compound, symmetry, functional, result, experiment
Na4In3SbSe8, "R-3m, rhombohedral", r²SCAN+rVV10, "electrons per atom (filled shells, Se 4p) 4.8; band centre from the valence band top (filled shells, Se 4p) -2.48 eV", -
Cs2NiGeBr6, "Fm-3m, cubic", DFT-HSE06, sizes of the largest moments within atomic spheres (Ni) 1.61 μB, -
Ni3AlSi2, P-3m1, DFT-r2SCAN, absorption of a small sphere in water (400 to 700 nm) 19 μm²/μm³; absorption of a small sphere in water (700 to 1350 nm) 6.1 μm²/μm³, -
RaRe2O8, "P-3m1, trigonal", r²SCAN+rVV10 shifted to the HSE06 gap, refractive index at long wavelengths 1.88; electronic permittivity 3.52; refractive index at 589 nm 1.92; birefringence at long wavelengths 0.002; birefringence at 589 nm 0.001; Abbe number 31, -
Ag5Cd8, "I-43m, cubic", DFT-r2SCAN, energy of formation -0.06 eV per atom, formation enthalpy = -76.1 kJ/mol (298 K)
K2Sn(NH2)6, "R-3, rhombohedral", DFT-r2SCAN, electron density of states mass 0.45 m_e; effective density of conduction states at 300 K 7.7e+18 per cm³; distance to the next conduction band 2.59 eV; hole mass 7.7 m_e; hole density of states mass 12 m_e; effective density of valence states at 300 K 1.1e+21 per cm³, -
BiMnAlO5, Pbam, r²SCAN+U, electron density of states mass 4.3 m_e; effective density of conduction states at 300 K 2.2e+20 per cm³; distance to the next conduction band of its spin 0.00 eV; hole mass 2.0 m_e; hole density of states mass 2.1 m_e; effective density of valence states at 300 K 7.4e+19 per cm³, -
Rb2PdI2Br4, "I4/mmm, tetragonal", r²SCAN+rVV10, mean electron mass 0.16 electron masses, -